r2SCAN on HSE06 geometries predicts that substitutional Li (LiC) in cubic carbon (C) in Fd-3m, cubic (charge -2, spin 1/2, about C3v symmetry, nucleus: C with 4 C at 1.53 to 1.55 Å, 5.19 Å from the atom with the most spin, mean of 3 alike) (remark: in a test radical the isotropic part was over 25% off the all-electron value) has an isotropic HFCC for ¹³C of 7.99 MHz and a ¹³C anisotropic hyperfine parameter b (A∥ = a + 2b) of 1.18 MHz.
r2SCAN on HSE06 geometries gives B on C's site next to Mg on Si's site in 4H-SiC in P63mc (4H polytype, charge -2, spin 1/2, on the quasi-cubic site of C and the quasi-cubic site of Si, about C3v symmetry, nucleus: C with 4 Si at 1.86 to 1.92 Å, 2.95 Å from the atom with the most spin, mean of 3 alike) (remark: in a test radical the isotropic part was over 25% off the all-electron value) an isotropic HFCC for ¹³C of 31.3 MHz and a ¹³C anisotropic hyperfine parameter b (A∥ = a + 2b) of 4.05 MHz.